DFT results

1. monoclinic SbP2 (space group P2/m, no. 10): r²SCAN+rVV10 density 4.22 g/cm³, energy above competing phases 82 meV/atom, cohesive energy 3.21 eV/atom, states at Fermi level 0.06 per eV per atom
2. orthorhombic silver sulfide(201) slab (space group P212121, no. 19): r2SCAN surface energy 0.4 J/m²
3. rhombohedral ScSnO2 (space group R-3m, no. 166): r2SCAN density 5.46 g/cm³, energy above competing phases 124 meV/atom, cohesive energy 5.88 eV/atom, states at Fermi level 0.10 per eV per atom
4. monoclinic BiSbSe3 (space group P21/c, no. 14): r²SCAN+D4 shear modulus 13 GPa, Young's modulus 33 GPa
5. triclinic GdY2Sc3O6(O2)3 (space group P1, no. 1): r2SCAN energy of formation -3.1 eV per atom
6. trigonal La6Ti4TcSb6SiO36 (space group P3, no. 143): r2SCAN density 5.60 g/cm³, energy above competing phases 11 meV/atom, cohesive energy 5.89 eV/atom
7. orthorhombic YMoN2 (space group Pnma, no. 62), neutral nitrogen-site vacancy (V(N)): r2SCAN change of the net moment by a vacancy 0.00 μB
8. monoclinic PbZn31Te32(100) slab (space group Pm, no. 6): r²SCAN+rVV10 surface energy 0.4 J/m²
9. tetragonal LuNi4As2(221) slab (space group P42/mnm, no. 136), NSP calculation: r2SCAN surface energy 1.5 J/m²
10. hexagonal Zr2In(11-20) slab (space group P63/mmc, no. 194): r2SCAN surface energy 1.6 J/m²
11. triclinic InAlN2 (space group P1, no. 1): r²SCAN+rVV10 energy of formation -0.9 eV per atom
12. orthorhombic Li4MgO3 (space group Pbcn, no. 60): HSE06 energy of formation -2.1 eV per atom
13. hcp iron(10-13) slab: r2SCAN (remark: perhaps lowered by a distortion) surface energy 1.7 J/m² [experiment: Fe (δ, Im-3m): mean surface energy = 2.08 J/m² (solid at melting point)]
14. TaV3Te2 (space group C2/m): PBEsol net moment 0.0 μB per atom
15. triclinic NaTl7U2O10 (space group P1, no. 1): r²SCANh net moment 0.0 μB per atom
16. tetragonal Sr3Sc2O5F2 (space group I4/mmm, no. 139): HSE06 energy of formation -3.5 eV per atom